Computed values

crystal	symmetry	system	functional	remark	result
Ca4ClPTe2	I4/mmm	-	BLYP	-	mean electron mass 0.40 m_e
BeMn3Te4	P3m1	on the lattice of BeCd3Te4	r2SCAN	-	mean distance to the nearest neighbour 2.701 Å; mean distance from the Mn site to its 4 nearest neighbours 2.792 Å
In3GaAs2NSb	Cm	-	AM05	doubtful: it includes the strain energy of another functional's geometry	energy of mixing from In3GaAs3Sb and In3GaN3Sb in the Cm structure 115.3 meV/atom
CuI5NaRb3	Imm2	-	PBEsol	-	mean electron mass 0.28 m_e
Cl6GaTl	R-3	-	r2SCAN	-	volume 23.8 Å³/atom
Cl5Cs2Mo	P4/mmm	-	HISS	not the ground state	shear modulus (Hill average) 7.72 GPa; Young's modulus (Hill average) 19.19 GPa; elastic constant C11 18.65 GPa; elastic constant C12 2.49 GPa; elastic constant C13 6.13 GPa; elastic constant C33 65.36 GPa
TaTiMo4	P-3m1	-	GAM	-	volume 16.1 Å³/atom
MgCaS2	R-3m	-	vdW-DF-cx	-	volume 20.2 Å³/atom